Simulation summary

| Crystal | Case | Theory | Remark | Result |
|---|---|---|---|---|
| structurally distorted (100)-oriented cubic TaN with a bare surface | O atom (bonded to C and Al, and to Ta of the surface) of intact adsorbed AlMe2(OiPr), coverage 0.65 per nm² | r2SCAN ΔSCF on r2SCAN+rVV10 geometries | its lab check passed, but had no case like this; the thin slab distorts; the surface is metastable, as it has a lower form; the slab is probably too thin, so it may be 0.4 eV off | core-level O 1s binding energy (from the Fermi level, calibrated to one measured line) 532.76 eV |
| all-amorphous HfO₂-on-In₃GaZn₂O₈ stack | O vacancy with added 2 H (charge +2; 0.4 Å into the amorphous In3GaZn2O8 from the interface; nearest its centre are H at 1.3 Å, O at 1.8 Å and Ga at 1.9 Å) in a stack | PBEsol on HSE06 geometries | atoms' shifts narrowly missed their lab check; one small model of the interface | initial-state O 1s binding-energy shift caused by the defect (one atom 1.8 Å from the defect's centre) 0.80 eV; initial-state Ga 2p binding-energy shift caused by the defect (one atom 1.9 Å from the defect's centre) 1.12 eV; initial-state Hf 4f binding-energy shift caused by the defect (one atom 2.1 Å from the defect's centre) 0.64 eV; initial-state O 1s binding-energy shift caused by the defect (one atom 2.3 Å from the defect's centre) 0.39 eV; initial-state O 1s binding-energy shift caused by the defect (one atom 2.5 Å from the defect's centre) 0.73 eV; initial-state Zn 2p binding-energy shift caused by the defect (one atom 2.9 Å from the defect's centre) 1.22 eV |
| diffusion of the interstitial F along the Σ5 (210)[001] symmetric tilt grain boundary in L12 Al3Sc | - | RPBE | not checked against measurements; some host atoms leave their sites in the lowest form | segregation energy from the same defect in bulk Al3Sc (negative if bound) -1.05 eV |
| F-terminated β-Ga₂O₃(010) (11.6 F/nm²) | ligand transfer F* + SiBr(CH3)3 → Br* + SiF(CH3)3, which hands Br to a top Ga atom (originally bonded to 3 F and 2 O), 1.37 nm² cell | r2SCAN+rVV10 | this method missed its lab check on barriers; a more strongly bound state lies off this path; the ligand ends on another atom; the surface is metastable, as it has a lower form | overall barrier (largest rise from any state to a later one, desorption included) 0.58 eV |